{"formula": "interstitial O2 in low-density a-InGaZnO4 (5.53 g/cm³)", "case": "site beside a cavity, triplet O2 when q = 0, no metal–O bond at either end, n-type limit with EF at the CBM, vs. O2 gas", "xc": "r2SCAN", "remark": "a learned potential made the glass; not checked against measurements, and a related check on crystals missed; without dispersion; one site in one model; includes a lasting rearrangement of the glass", "energy required to form the defect in charge state -1 [eV]": -0.06}
{"formula": "interstitial O near the Si(001)/Si4O5N2 interface", "case": "5.0 Å into the amorphous Si4O5N2 from interface 2, bonded to 1 N + 1 Si at charge 0, bonded to 2 Si at charge -2, Fermi level at the VBM of Si, against O2 molecules", "xc": "r2SCAN", "remark": "one site in one model; its depth differs with its charge; not checked against measurements", "formation energy of the -2 charge state [eV]": 0.28}
{"formula": "CH3N on Ni(111)", "xc": "optB88-vdW//rev-vdW-DF2", "remark": "the same calculation in rev-vdW-DF2 missed its lab check", "ΔEf (vs. CH4(g), NH3(g), H2(g)) [eV]": 0.40}
{"formula": "vanadium nitride (VN)", "sg": "#187", "case": "neutral missing N atom", "xc": "optB86b-vdW on r²SCAN geometries", "remark": "not checked against measurements", "E_f (N2 reference) [eV]": 3.90}
{"formula": "Al/Ir-terminated IrAl(110) with adsorbed CH2CCH", "xc": "r²SCAN+rVV10//rev-vdW-DF2", "remark": "the same calculation in rev-vdW-DF2 missed its lab check", "reaction energy of formation from gaseous CH4 and gaseous H2 [eV]": 2.98}
{"formula": "CHC on Al-terminated RuAl(100)", "xc": "r²SCAN+rVV10//rev-vdW-DF2", "remark": "the same calculation in rev-vdW-DF2 missed its lab check", "reaction energy of formation from gaseous CH4 and gaseous H2 [eV]": 3.90}
{"formula": "atomic H adsorbed on Ru(0001) precovered with 3.9 C2H5 per nm²", "case": "1.02 nm² cell", "xc": "RPBE//rev-vdW-DF2", "remark": "the same calculation in rev-vdW-DF2 missed its lab check on clean surfaces", "formation energy w.r.t. H2 gas [eV]": -0.41, "shift in adsorption energy vs. the clean surface (positive if weaker) [eV]": 0.06}
{"formula": "cyclo[CCCHCHCHCH]* on Mo(321)", "xc": "optB88-vdW//rev-vdW-DF2", "remark": "the same calculation in rev-vdW-DF2 missed its lab check", "reaction energy of formation from gaseous CH4 and gaseous H2 [eV]": 4.80}
{"formula": "amorphous indium gallium zinc oxide (In:Ga:Zn = 1:1:2 in atomic ratio) with interstitial chlorine", "case": "site where the -1 charge state is a chloride anion, Cl coordinated to one Ga at 2.61 Å and two In at 2.62 and 2.70 Å, EF at the conduction band edge, with respect to 1/2 Cl2", "xc": "HISS", "remark": "a learned potential made the glass; not checked against measurements; one site in one model", "energy required to form the defect in charge state -1 [eV]": -1.37}
{"formula": "nitrogen substituting for oxygen in amorphous indium gallium oxide with In:Ga = 1:1", "case": "O site, d(O–Ga) = 1.90, 1.92 Å and d(O–In) = 2.24 Å in the pristine structure, EF = E_CBM, chemical potentials from ½N2 and ½O2", "xc": "HISS", "remark": "a learned potential made the glass; not checked against measurements, and a related check on crystals missed; a single hole may be bound too weakly; one site in one model; may include the glass's own relaxation", "energy required to form the defect in charge state 0 [eV]": 4.38}
{"formula": "atomic Cu adsorbed on Al-terminated θ-CuAl2(001) precovered with 2.7 Al per nm²", "case": "1.46 nm² of surface per periodic cell", "xc": "RPBE//rev-vdW-DF2", "remark": "the same calculation in rev-vdW-DF2 missed its lab check on clean surfaces", "formation energy relative to Cu(s) [eV]": -0.32}
{"formula": "Al/Co-terminated CoAl(110) with adsorbed CH2CHCC", "xc": "optB88-vdW//rev-vdW-DF2", "remark": "the same calculation in rev-vdW-DF2 missed its lab check", "reaction energy of formation from gaseous CH4 and gaseous H2 [eV]": 4.62}